DFT (r2SCAN) predicts that RbBa2Nb3O10 in P4/mmm has a D_calc of 5.39 g cm⁻³, an E_hull (compound itself excluded from the hull) of 0 meV/atom and an E_coh per atom of 6.33 eV atom⁻¹.
r²SCAN+rVV10 predicts that PdPtI4 in P-1 has an average volume per atom of 33.0 Å³ per atom.
r²SCAN+D4 gives SiH2F2 in Fmm2 a D_calc of 1.75 g cm⁻³ and an E_hull (compound itself excluded from the hull) of 21 meV/atom.
DFT (r2SCAN) predicts that Np2Pd2In in P4/mbm has an average volume per atom of 23.1 Å³ per atom.
r²SCAN+U predicts that Mn2VF6 in P312 has a magnetic moment of 0.33 μ_B/atom.
r²SCAN+U predicts that Cs3CoO4 in C2/m (remark: the magnetic order is undecided) has a magnetic moment of 0.62 μ_B/atom.
r²SCAN+rVV10 gives FrCsTe in Pnma a D_calc of 5.44 g cm⁻³.
r²SCANh predicts that scheelite-type LuAsO4 has a calculated direct gap E_g^dir of 5.73 eV, a D_calc of 7.80 g cm⁻³ and an E_hull (compound itself excluded from the hull) of 6 meV/atom.
DFT (PBE) gives RbGa3S5 in I212121 a D_calc of 3.44 g cm⁻³, an E_hull (compound itself excluded from the hull) of 34 meV/atom and an E_coh per atom of 3.50 eV atom⁻¹.
hybrid DFT (HSE06) predicts that K2Cu3PSe in R3m has a magnetic moment of 0.00 μ_B/atom.
DFT (r2SCAN) predicts that Heusler Ni2NbGa in Fm-3m has a K_0 of 203 GPa.
r²SCAN+U gives Mn(BF4)F in Cmc21 a D_calc of 2.56 g cm⁻³.
DFT (PBE) gives Ce2RuAl3 in R-3m a calculated bandgap energy of 0.00 eV.
DD-r²SCANH gives MgS2O7 in P21 a calculated bandgap energy of 11.00 eV.
DFT (r2SCAN) predicts that BiScO3 in R-3 has a ΔH_f of -2.48 eV atom⁻¹.
DFT (r2SCAN) gives Ca2Co3Ge4Si in Ibam a magnetic moment of 0.11 μ_B/atom.